DFT results

Formula & Symmetry & Method & Largest atomic moment [μB] & Magnetisation [T] & Size of the spin polarisation at Fermi level [%] & Lead of parallel spins over the best other order [meV per magnetic atom] \\
\hline
Ta2MnSi6 & Immm & DFT-r2SCAN & 1.88 & 0.00 & 0.00 & -21 \\